DFT results

Calculations on Y4Pt3Ag (Pm) with r2SCAN yield a plasma frequency of 3.44 eV, a rms Fermi velocity of 4.08 ×10⁵ m/s, a resistivity times mean free path of 18.0 ×10⁻¹⁶ Ω m², a lowest plasma frequency of 2.73 eV, a highest plasma frequency of 3.87 eV and a resistivity times mean free path along best axis of 14.3 ×10⁻¹⁶ Ω m².

With r2SCAN, we obtain for Zr4Pt2In5 (P2/m) a bulk modulus of 99 GPa.

With r2SCAN+rVV10, we obtain for CmSeBr (P2_1/c) a net moment of 0.00 μB per formula unit.

With r2SCAN+U, we obtain for Ag3CrCl2F6 (C2/m) a plasma frequency of 0.91 eV, a rms Fermi velocity of 1.50 ×10⁵ m/s, a resistivity times mean free path of 96.9 ×10⁻¹⁶ Ω m², a lowest plasma frequency of 0.63 eV, a highest plasma frequency of 1.29 eV and a resistivity times mean free path along best axis of 52.2 ×10⁻¹⁶ Ω m².